{"compound": "Cd3HgSe4", "space_group": "Pmn21", "system": "Au substituting for Hg, 1 in 4", "method": "r2SCAN+rVV10", "remark": "doubtful: it includes the strain energy of another functional's geometry", "energy of substitution [eV]": 1.56}
{"compound": "Y4InSnC2", "space_group": "P-6m2, no. 187", "system": "indium-site silicon (Si_In), 1 in every 4 substituted", "method": "GGA-PBEsol", "remark": "doubtful", "energy of substitution [eV]": 0.24}
{"compound": "zinc diarsenide", "space_group": "P4_32_12, no. 96", "system": "zinc-site indium (In_Zn), 1 in every 16 substituted", "method": "HSE06 hybrid DFT", "remark": "doubtful: the cell isn't fully relaxed", "energy of substitution [eV]": 1.09}
{"compound": "Ba4SeTe3", "space_group": "Pmmm", "system": "S substituting for Te (site 2 of 2), 1 in 12", "method": "r2SCAN+D4", "energy of substitution [eV]": -0.47}
{"compound": "Bi4As2Se3", "space_group": "P-3m1", "system": "Si substituting for As, 1 in 8", "method": "PET-MAD-S 1.6 (machine-learned potential)", "remark": "doubtful: it includes the strain energy of another functional's geometry", "energy of substitution [eV]": 1.37}
{"compound": "Zr2Ta3Ge4", "space_group": "P2_1/c, no. 14", "system": "tantalum-site niobium (Nb_Ta) (14-fold site), 1 in every 12 substituted", "method": "r2SCAN+SOC", "remark": "doubtful: it includes the strain energy of another functional's geometry", "energy of substitution [eV]": -0.25}
{"compound": "barium disilicide", "space_group": "P6/mmm, no. 191", "system": "silicon-site magnesium (Mg_Si), 1 in every 24 substituted", "method": "r2SCAN-L", "remark": "doubtful: it includes the strain energy of another functional's geometry", "energy of substitution [eV]": -0.40}
{"compound": "stannite Cu2ZnGeSe4", "space_group": "I-42m", "system": "Al substituting for Cu, 1 in 10", "method": "GGA-PBEsol", "energy of substitution [eV]": -0.12}
{"compound": "rock-salt hafnium nitride", "space_group": "Fm-3m, no. 225", "system": "hafnium-site copper (Cu_Hf), 1 in every 27 substituted", "method": "HSE06 hybrid DFT", "remark": "doubtful", "energy of substitution [eV]": 3.15}
{"compound": "Ca4N2ClI", "space_group": "R-3m, no. 166", "system": "nitrogen-site oxygen (O_N), 1 in every 8 substituted", "method": "GGA-PBEsol", "energy of substitution [eV]": -2.51}
{"compound": "Zr3GeO8", "space_group": "I-42m, no. 121", "system": "zirconium-site platinum (Pt_Zr) (4-fold site), 1 in every 12 substituted", "method": "r2SCAN meta-GGA", "energy of substitution [eV]": 10.73}
{"compound": "Pt4Pd5In4", "space_group": "P-1", "system": "Zn substituting for In, 1 in 8", "method": "HSE06 hybrid DFT", "remark": "doubtful: it includes the strain energy of another functional's geometry", "energy of substitution [eV]": 0.23}
{"compound": "Ti2MoNi9", "space_group": "P4/mmm, no. 123", "system": "nickel-site silver (Ag_Ni) (site 3 of 4), 1 in every 36 substituted", "method": "PET-OMat-S (machine-learned potential)", "energy of substitution [eV]": 1.76}
{"compound": "CsIn3", "space_group": "F222, no. 22", "system": "indium-site tin (Sn_In) (6-fold site), 1 in every 18 substituted", "method": "AM05", "remark": "doubtful: it includes the strain energy of another functional's geometry", "energy of substitution [eV]": 0.19}
{"compound": "AgSbO3", "space_group": "C2/m", "system": "Bi substituting for Sb, 1 in 6", "method": "DFT-LDA", "remark": "doubtful: it includes the strain energy of another functional's geometry", "energy of substitution [eV]": 2.16}
{"compound": "wolframite-type scandium niobate", "system": "niobium-site silver (Ag_Nb), 1 in every 4 substituted", "method": "r2SCAN meta-GGA", "energy of substitution [eV]": 12.74}